{"compound": "tetragonal Sr2Ag3AuZn4", "space_group": "P-4m2", "system": "197Au Mössbauer spectrum", "method": "DFT (r2SCAN)", "quadrupole splitting (QS) at the Au site [mm/s]": 2.08, "Au-site Vzz [×10²¹ V/m²]": 19.6, "asymmetry parameter of the electric field gradient at Au": 0.00}